Computed values

With RPBE//rev-vdW-DF2, we obtain for the reaction Al(CH3)(Cp)* → Al(CH3)* + (Cp)* on Al/Cu-terminated θ-CuAl2(101) a transition-state energy relative to the adsorbed reactant of 0.16 eV.

Calculations on the reaction SiH3CH3* → CH3* + SiH3* on Ni-terminated δ-Ni2Si(100) (axes b < a < c) precovered with 7.6 CH3 per nm² (slab cell with a surface area of 1.05 nm²) with RPBE//rev-vdW-DF2 (remark: the layer rearranges into a higher form than its reference, and a lower one may exist; the search may have missed a lower arrangement of the layer; only an estimate, as no saddle converged; the reactant is unbound in this method, so this means little) yield a transition-state energy relative to the adsorbed reactant of 3.51 eV.

With RPBE//rev-vdW-DF2, we obtain for fluorine transfer to the surface (MoF5* → MoF4* + F*) on tetragonal MoSi2(112) with Si termination and an initial F adatom density of 14.5 nm⁻² (slab cell with a surface area of 1.24 nm²) (remark: the surface itself rearranges; the layer rearranges into a lower form than its reference; an adsorbed state may be short-lived; it may split as it lands; the layer has a lower arrangement that the search missed; counts from the reactant's rearranged layer; the top may be too high, as its layer is in a higher form than the reactant's; may include a further rebuilding of the surface) a transition-state energy relative to the adsorbed reactant of 3.13 eV.

With optB88-vdW//rev-vdW-DF2, we obtain for the reaction IrCp(CO)2* → IrCp(CO)* + CO* on Ir(111) precovered with 5.0 O per nm² (1.61 nm² cell) (remark: the same calculation in rev-vdW-DF2 missed its lab check on clean surfaces' barriers; an adsorbate's ring lies on the surface, and has nearly left its metal) a transition-state energy relative to the adsorbed reactant of 0.53 eV.